Simulation summary

cubic HgF₂, at 2.5 gigapascals; GLLB-SC; electron band mass: 0.39 m₀
Te-I, (0001)-plane biaxial strain: +1%; WC (remark: doubtful: the gap is so narrow that the bands may be inverted); electron band mass: 0.05 m₀ [experiment: unstrained Te (P3121): electron mass 0.08 m_e]
monoclinic MgCdZn₄O₆ (Cm, monoclinic); vdW-DF2; electron band mass: 0.19 m₀
TiSi2C3 (P3m1), -0.75% biaxial strain in the (0001) plane; DFT-LDA; electron band mass: 1.11 m₀
hexagonal Sc₂GaAlO₆ (P6̄m2, hexagonal), (0001)-plane biaxial strain: -3.6%; GGA-PBEsol; electron band mass: 0.58 m₀
tetragonal ordered Cd₀.₅Zn₀.₅Te (P4̄m2, tetragonal), (001)-plane biaxial strain: -1%; GGA-PBE; electron band mass: 0.06 m₀
BaMgSe2 (R-3m); PBE+D4; electron band mass: 0.41 m₀
tetragonal PbAl₂HfO₆ (P4/mmm, tetragonal), at 6 gigapascals; GGA-PBE; electron band mass: 0.52 m₀